Simulation summary

r²SCAN+rVV10 run on polar o-phase (Pca21) Hf0.5Zr0.5O2 (100) film with 6 layers of metal ions and vacuum on both sides, polar axis c, Hf and Zr in alternate planes, at -3% biaxial strain, bare (remark: not checked against measurements) finished: avg. O bond length (O CN = 2, negative polar face) = 2.00 Å, mean atoms-in-molecules (AIM) charge per O atom bonded to 2 cations at the negative (P−) polar face = -1.26 e, avg. O bond length (O CN = 3, negative polar face) = 2.05 Å, mean atoms-in-molecules (AIM) charge per O atom bonded to 3 cations at the negative (P−) polar face = -1.29 e, avg. O bond length (O CN = 4, negative polar face) = 2.20 Å, mean atoms-in-molecules (AIM) charge per O atom bonded to 4 cations at the negative (P−) polar face = -1.34 e
r²SCAN+rVV10 run on suspended 5-cation-layer-thick membrane cut parallel to the (100) plane of polar orthorhombic HfO2 (Pmn2_1), indexed on a 3.4 × 5.1 × 3.8 Å cell, bare (remark: not checked against measurements) finished: mean cation–O bond length for 2-coordinate O at the surface = 2.01 Å, mean net Bader charge of surface O coordinated to 2 metal atoms = -1.28 e, mean cation–O bond length for 3-coordinate O at the surface = 2.15 Å, mean net Bader charge of surface O coordinated to 3 metal atoms = -1.33 e
r²SCAN+rVV10 run on polar o-phase (Pca21) ZrO2 (111) film with 4 layers of metal ions and vacuum on both sides, polar axis c, 1×2 cell, with 1 × (O²⁻ added on the positive face and O²⁻ taken off on the negative face) per 92 Å² cell (remark: not checked against measurements) finished: mean bond length of oxygen with 2 cation neighbours on the positively polarised face = 2.01 Å, average Bader charge of O_2c on the P+ surface = -1.27 e, mean bond length of oxygen with 3 cation neighbours on the positively polarised face = 2.16 Å, average Bader charge of O_3c on the P+ surface = -1.34 e, mean bond length of oxygen with 4 cation neighbours on the positively polarised face = 2.22 Å, average Bader charge of O_4c on the P+ surface = -1.36 e